Simulation summary

At the PBE level, Sn2SiGeO8 (Immm) (remark: doubtful) shows an ε$_s$ of 14.4.